At the r2SCAN with HSE06 band edges level, the Li_Zn defect in ordered ZnSe0.2S0.8 (No. 119) (crystallographic site 4e at (0, 0, 0.4), synthesis conditions most favoring the defect) shows a defect formation energy E^f for a mid-gap Fermi level of -0.09 eV.

According to HSE06, the (112) face of ordered BeTe0.5Se0.5 (No. 115) (terminated by Be2TeSe over Be2TeSe, from the bulk band edges) has a VBM depth below vacuum of 5.86 eV.

At the HSE06 level, the (111) face of Nb1 Se4 Tl3 (No. 217) (terminated by 3 Se over Tl3Nb and 3 Se, from the bulk band edges) shows a VBM depth below vacuum of 6.25 eV.

At the r2SCAN level, the (010) face of N1 O6 Ta3 (No. 8) (terminated by N1 O6 Ta3 over N1 O6 Ta3, from the bulk band edges) shows an electron affinity (EA) of 4.51 eV.

According to r2SCAN, the Cd_In–V_P center in zinc-blende InP (remark: at or just beyond a band edge in HSE06) has a charge-state transition level (0/−) referenced to the VBM of 1.10 eV.

According to HSE06, the Mg_In defect in Cd1 In1 P1 Se1 (No. 160) has a charge-state transition level (0/−) referenced to the VBM of 0.05 eV and a charge-state transition level (0/−) under the CBM of 1.31 eV.

At the r2SCAN with HSE06 band edges level, the F_O defect in Ba1 O11 Ti5 (No. 14) (Wyckoff 4e, x = 0.21, y = 0.57, z = 0.67) (remark: further charges may be stable) shows a ZPL for capture of a valence-band hole (initial charge state 0) of 3.67 eV, a lattice relaxation energy for hole capture by the 0 charge state of 0.90 eV, an average vibrational quantum for hole capture by a center of charge 0 of 75 meV, a Huang–Rhys factor S (lower bound, hole capture, q = 0) of 11.9, a classical barrier for nonradiative hole capture in charge state 0 of 2.15 eV and a peak emission energy Eem for hole capture at charge 0 (if radiative) of 2.78 eV.

According to r2SCAN, the (001) face of Se4 Ti3 (No. 12) (terminated by a half layer of Se over a half layer of Ti, a half layer of Se and Ti) has a local magnetic moment of the topmost Ti atoms of 0.92 Bohr magnetons.

According to r2SCAN with HSE06 band edges, Cd1 Mg6 O8 Zn1 (No. 123) has a p-type pinning level above the valence band edge of -0.76 eV and an n-type Fermi-level limit below the conduction band edge of 1.15 eV.

According to HSE06, the Al_La–N_O center in hexagonal La2O3 has a metastable charge-state transition level (4+/3+) referenced to the VBM of 2.39 eV, a metastable charge-state transition level (4+/3+) under the CBM of 2.92 eV, a metastable charge-state transition level (3+/2+) referenced to the VBM of 1.49 eV, a metastable charge-state transition level (3+/2+) under the CBM of 3.82 eV, a metastable charge-state transition level (2+/+) referenced to the VBM of 2.32 eV and a metastable charge-state transition level (2+/+) under the CBM of 2.99 eV.

At the r2SCAN+U level, Bi4CoAl7O18 (P2) shows an Al–O nearest-neighbor distance of 1.74 Å, a Co–O nearest-neighbor distance of 1.91 Å and a Bi–O nearest-neighbor distance of 2.15 Å.

According to r2SCAN, the (11-1) surface of Cu2ZnSnSeS3 (P1) (ending in Cu over SnS2, from the bulk band edges) has an electron affinity (EA) of 5.02 eV.